First-principles data

* WNb3Ta2 in R-3m, #166: r2SCAN energy of formation 0.1 eV per atom
* Ga3NAs2 in I-4m2, #119, (001) biaxial strain, ε = +0.5%: PBEsol energy relative to the unstrained cell 0.400 meV/atom, mean in-plane stress, positive in tension 0.715 GPa
* zinc telluride in F-43m, #216, shear strain of +1.5% between the [001] and [110] directions: r2SCAN+D3(BJ)-ATM energy relative to the unstrained cell 0.678 meV/atom, shear stress 0.514 GPa
* FeBaSeO6 in P312, #149: PBE0 computed band gap 3.9 eV
* As4Te4SeS in P2/m, #10: HSE06+D3(BJ) volume 24 Å³ per atom
* Cd3MgSeTe3 in Pmm2, #25, +2% uniaxial deformation along [010], cell otherwise fixed: vdW-DF-cx computed band gap 0.7 eV
* TiNa2TeO6 in R3, #146: r2SCAN static permittivity 10
* Ba2ZrTiN4 in P4mm, -1.2% biaxial strain in the (001) plane: r2SCAN volume 17 Å³ per atom